Computed values

When the band of the Si-O stretch of OH bonded to Si (mixed with the motion of the slab's own bonds; bend of OH bonded to Si; the higher in wavenumber of 2 such; 2 modes per cell) at the reacting site after the step O-SiH2I* + H2O → O-SiH2(OH)* + HI (earlier: SiH2I2 binds at O-H and loses I as HI) on α-cristobalite SiO2(101) surface with 4.9 single silanol groups per nm² (in-plane cell area of 1.6 nm²) is calculated with rev-vdW-DF2 (remark: the product may have lower forms), the mean bond length ⟨r⟩ of the stretching bonds is 1.638 Å.